DFT results

compound & system & theory & remark & result \\
\hline
Mo(CO)6 adsorbed on silicon (100)-(2×1) with one OH and one H on every dimer, the OH groups lined up on the same side of the row & coverage 0.85 per nm², intact & r2SCAN+rVV10 & not checked against measurements & adsorption energy (negative if bound) -0.48 eV \\
BH3 adsorbate on Ru(0001) precovered with acetylacetonate (acac) at an areal density of 2.5 nm⁻² & 1.59 nm² cell, acac: acetylacetonate & rev-vdW-DF2 & this method missed its lab check on clean surfaces & adsorption energy E_ads (negative = bound) -2.93 eV \\
Al(CH3)2F/Mo(321) & - & rev-vdW-DF2 & this method missed its lab check & adsorption energy E_ads (negative = bound) -2.39 eV; formation energy referenced to solid Al and gas-phase CH4, HF and H2 -2.48 eV \\
AlEt3 adsorbed on dried amorphous SiO2, with strained, exposed Si and 1.4 free OH per nm² & coverage 0.69 per nm², intact & r2SCAN+rVV10 & this method missed its lab check; one small patch, and a learned potential made the glass; counts from the monomer, though the vapour can be largely dimers; the surface is metastable, as it has a lower form; at best metastable, as a reacted form is lower in r2SCAN+rVV10 & adsorption energy (negative if bound) -1.21 eV \\
CoCp(CO)2 adsorbed on chlorinated monoclinic HfO2(-111), with 2.3 terminal Cl and 6.9 bridging Cl per nm² & coverage 0.76 per nm², intact & HSE06-D3//r2SCAN+rVV10 & not checked against measurements & adsorption energy (negative if bound) -0.66 eV \\
H2 adsorbed on hydroxylated α-Al2O3(0001), with 15.3 bridging OH per nm² & coverage 0.73 per nm², intact & rev-vdW-DF2//r2SCAN+rVV10 & not checked against measurements & adsorption energy (negative if bound) -0.08 eV \\
SiMe3Cl adsorbed on fluorinated monoclinic ZrO2(-111), with 18.0 F per nm² & coverage 0.75 per nm², intact & rev-vdW-DF2//r2SCAN+rVV10 & not checked against measurements; the surface is metastable, as it has a lower form; a bond of the surface opens & adsorption energy (negative if bound) -0.53 eV \\
TiCl4 adsorbed on bare β-Mo2N(001) & coverage 0.69 per nm², intact & rev-vdW-DF2 & the same calculation in r2SCAN+rVV10 missed its lab check; the surface is metastable, as it has a lower form & adsorption energy (negative if bound) -4.14 eV \\